When a neutral vacancy on the O sublattice (V_O) (next to 2 Ti) in Ba1 O3 Ti1 in Pm, #6 (-1% biaxial strain in the (001) plane, 30-atom supercell) is calculated with DFT-PBEsol, the mean radial displacement of the defect's first coordination shell (positive outward) is 0.090 Å and the maximum displacement of a host atom from its unrelaxed position is 0.108 Å.
When a neutral vacancy on the Si sublattice (V_Si) (site 2 of 2) in Si4 Ta1 Ti3 in Pmmm, #47 (32-atom supercell) is calculated with DFT-PBEsol, the mean radial displacement of the defect's first coordination shell (positive outward) is -0.029 Å and the maximum displacement of a host atom from its unrelaxed position is 0.115 Å.
When ordered In0.75Al0.25As0.625P0.125Sb0.25 in Imm2, #44 is calculated with DFT (r2SCAN), the average electron effective mass is 0.04 m_e.
When the (11-20) surface of Al2 Ga1 P3 in P3m1, #156 (thickness t = 3.9 Å) is calculated with optB88-vdW (remark: doubtful: it includes the strain energy of another functional's geometry), the specific surface energy is 0.9 J m-2.
We ran SevenNet-0 (machine-learned potential) on Si incorporated on the Ga sublattice (Si_Ga) (site 2 of 3) in ordered Ga0.5Al0.5Sb in Pm, #6 (1 out of 6) and found that its substitution energy E_sub is 0.8 eV.
When a neutral Sn-on-Si antisite (site 1 of 3) in SnSi3C4 in P3m1 (32-atom cell) is calculated with HSE06@PBE, the calculated widest gap in the density of states around EF is 1.916 eV and the calculated E_gap (HOMO-LUMO) is 1.916 eV.
We ran DFT-PBE on Ti incorporated on the Zr sublattice (Ti_Zr) in ordered Hf0.75Zr0.25N in Pm-3m, #221 (1 out of 4) and found that its density of states within about 0.4 eV of the Fermi energy is 0.317 states/eV per atom.
When the (010) surface of Mo2 Nb1 Ti1 in Imm2, #44 (thickness t = 8.8 Å) is calculated with DFT-PBE, the density of states within about 0.2 eV of the Fermi energy is 1.091 states/eV per atom.